Simulation summary

According to r²SCAN, an O atom (bonded to 2 In and 1 Ga; 3.21 Å from the defect) at an O vacancy holding one H (charge -1; as H on metal; the missing O was bonded to 2 In and 1 Zn; nearest metals In at 1.6 Å, In at 1.8 Å, Zn at 2.2 Å, Zn at 2.6 Å and In at 3.4 Å) in InGaZnO₄ in a low-density amorphous state at 5.24 g/cm³ (remark: not checked against measurements; a learned potential made the glass; metals trap two of the electrons, and in HSE06 such forms are almost never as stable as charge +1; without the cell's charged background, about 0.2 eV higher per unit of positive charge; with the core hole its sign may differ) has an O 1s BE shift (initial state only) vs. mean O BE of the defect-free film of 0.11 eV and an initial-state ΔBE(O 1s) vs. the same atom without the defect of -0.06 eV.